Simulation summary

Within r²SCAN, rhombohedral Ca2Mg17 (space group R-3m) is found to have a volume of 25.0 Å³ per atom.